Calculated properties

Q: What does DFT (r2SCAN) give for TiSiO4 (space group I41/a)?
A: The computed smallest direct gap is 2.933 eV.

Q: What does DFT-PBEsol give for BiOPSr4 (space group I4mm)?
A: The computed smallest direct gap is 1.010 eV.

Q: What does r2SCAN+rVV10 give for C4H10F4GeS2 (space group P21/c) (at 1.5 GPa)?
A: The computed smallest direct gap is 5.067 eV.

Task: estimate the evGW0@PBEsol result for CdGeI4 (space group C2/m).
Answer: computed smallest direct gap 3.164 eV